At the r2SCAN level, GaNi$_3$Ca$_2$Si$_4$ in P$\bar{4}$m2, tetragonal shows a real part of the dielectric function at 633 nm of -1.8 and an Im(ε) at 633 nm of 10.
At the r2SCAN level, LaSc2Ga3 in P4/mmm shows a real part of the dielectric function at 633 nm of -4.3 and an Im(ε) at 633 nm of 25.
At the r²SCAN+rVV10 level, CaSnAs in P4/nmm shows a real part of the dielectric function at 633 nm of 5.4 and an Im(ε) at 633 nm of 9.8.
At the r2SCAN level, Mg5In4 in P63/mcm shows a real part of the dielectric function at 633 nm of -34 and an Im(ε) at 633 nm of 15.
At the r2SCAN level, Au$_2$Pd$_8$Ge in C2/m, monoclinic shows a real part of the dielectric function at 633 nm of -10 and an Im(ε) at 633 nm of 19.
According to r2SCAN, AlAu$_2$Hf$_2$ in Cmmm, orthorhombic has a real part of the dielectric function at 633 nm of -0.65 and an Im(ε) at 633 nm of 16.
At the r2SCAN level, AlZnSc in Imma, orthorhombic shows a real part of the dielectric function at 633 nm of -2.8 and an Im(ε) at 633 nm of 16.
According to r2SCAN, La$_3$Ge$_3$Si$_2$ in Cmcm, orthorhombic has a real part of the dielectric function at 633 nm of -3.6 and an Im(ε) at 633 nm of 17.
At the r2SCAN level, Ga$_2$Pd$_8$S in C2/m, monoclinic shows a real part of the dielectric function at 633 nm of 0.12 and an Im(ε) at 633 nm of 19.
At the r2SCAN level, GaRu$_3$Ti$_2$ in P4/mmm, tetragonal shows a real part of the dielectric function at 633 nm of 22 and an Im(ε) at 633 nm of 25.
At the r2SCAN level, AgPd$_5$Si in P4/mmm, tetragonal shows a real part of the dielectric function at 633 nm of -5.6 and an Im(ε) at 633 nm of 18.
At the r²SCAN+rVV10 level, Bi$_3$Y$_8$SbTe$_4$ in R$\bar{3}$m, rhombohedral shows a real part of the dielectric function at 633 nm of 7.9 and an Im(ε) at 633 nm of 5.5.
According to r2SCAN, In$_3$Rh$_2$Ni in P$\bar{3}$m1, trigonal has a real part of the dielectric function at 633 nm of -1.6 and an Im(ε) at 633 nm of 12.
According to r2SCAN, PtY in Cmcm, orthorhombic has a real part of the dielectric function at 633 nm of 3.9 and an Im(ε) at 633 nm of 11.
At the r2SCAN level, Ni$_3$La$_2$Si$_6$ in Cmmm, orthorhombic shows a real part of the dielectric function at 633 nm of 4.5 and an Im(ε) at 633 nm of 17.
At the r2SCAN level, Sn$_2$Al$_4$NiCa$_2$ in I4/mmm, tetragonal shows a real part of the dielectric function at 633 nm of 18 and an Im(ε) at 633 nm of 22.
At the r2SCAN level, RhZr$_2$B$_6$ in Pbam, orthorhombic shows a real part of the dielectric function at 633 nm of 3.5 and an Im(ε) at 633 nm of 17.
At the r2SCAN level, In$_3$PtY$_4$ in P4/mmm, tetragonal shows a real part of the dielectric function at 633 nm of 0.72 and an Im(ε) at 633 nm of 18.
According to r²SCAN+rVV10, La$_4$PNTe$_2$ in P2/m, monoclinic has a real part of the dielectric function at 633 nm of 6.0 and an Im(ε) at 633 nm of 3.2.
At the r2SCAN level, Pt$_2$LaCa$_2$ in P2$_1$/m, monoclinic shows a real part of the dielectric function at 633 nm of -3.4 and an Im(ε) at 633 nm of 12.
According to r2SCAN, CeAl2 in Fd-3m has a real part of the dielectric function at 633 nm of 1.1 and an Im(ε) at 633 nm of 21.
According to r2SCAN, GaIr$_2$Sc in P4/mmm, tetragonal has a real part of the dielectric function at 633 nm of 7.1 and an Im(ε) at 633 nm of 22.
According to r2SCAN, Ga$_2$RuSc in P2$_1$/m, monoclinic has a real part of the dielectric function at 633 nm of 3.3 and an Im(ε) at 633 nm of 23.
According to r2SCAN, Sc$_8$PTe$_3$S$_3$ in R$\bar{3}$m, rhombohedral has a real part of the dielectric function at 633 nm of 2.2 and an Im(ε) at 633 nm of 11.
According to r2SCAN, eta-Ni$_6$Mo$_6$C has a real part of the dielectric function at 633 nm of -12 and an Im(ε) at 633 nm of 32.
According to r2SCAN, IrSrGe in P6$_3$/mmc, hexagonal has a real part of the dielectric function at 633 nm of -2.3 and an Im(ε) at 633 nm of 15.
At the r2SCAN level, In$_4$Au$_2$Pd$_3$ in C2/m, monoclinic shows a real part of the dielectric function at 633 nm of -13 and an Im(ε) at 633 nm of 16.
At the r²SCAN+rVV10 level, AuSb4 in P21/c shows a real part of the dielectric function at 633 nm of 1.6 and an Im(ε) at 633 nm of 26.
At the r2SCAN level, AlMgCaBa in F$\bar{4}$3m, cubic shows a real part of the dielectric function at 633 nm of -3.6 and an Im(ε) at 633 nm of 20.
At the r2SCAN level, In$_3$Cu in P2$_1$/m, monoclinic shows a real part of the dielectric function at 633 nm of -38 and an Im(ε) at 633 nm of 26.
At the r2SCAN level, AlGa$_2$Pd$_4$Sc in R$\bar{3}$m, rhombohedral shows a real part of the dielectric function at 633 nm of -1.8 and an Im(ε) at 633 nm of 12.
According to r2SCAN, MgCu2-type Al$_2$Ca has a real part of the dielectric function at 633 nm of -6.1 and an Im(ε) at 633 nm of 14.